| Crystal | System | Method | Remark | Result |
|---|---|---|---|---|
| thermal ALD of cobalt on a Co(0001) surface from Co(tmeda)Cl2 (tmeda = N,N,N',N'-tetramethylethylenediamine) followed by Si2H6 | doses: 10 Pa for 2 s then 100 Pa for 10 s, with 5 s purges, tmeda: tetramethylethylenediamine | a mean-field microkinetic model on optB88-vdW//rev-vdW-DF2 (worse than guessing on published processes) | this model missed its lab check; the model has no sink for the precursor's carbon, so any that stays limits growth; some by-products' volatility is assumed; saturation is unsure, as dense layers rebuild the surface; no growth of Co, with solid Si3N4 favoured; that may be false, as this functional puts deposition too far uphill | net growth per cycle (GPC) of Co at 100 °C 0.00 atoms/nm² |
| thermal atomic layer deposition of CoSi2 from Co2(CO)8 followed by SiH3Cl on the Si-terminated CoSi2(111) surface | doses: 10 Pa for 2 s then 100 Pa for 10 s, with 5 s purges | a mean-field microkinetic model on rev-vdW-DF2 (worse than guessing on published processes) | this model missed its lab check; growth from the precursor alone may be false; the model has no sink for the precursor's carbon, so any that stays limits growth; some by-products' volatility is assumed; self-limited growth, with solid SiC favoured | net growth per cycle (GPC) of Co at 300 °C 4.2 atoms/nm²; net growth per cycle (GPC) of Si at 300 °C 8.2 atoms/nm² |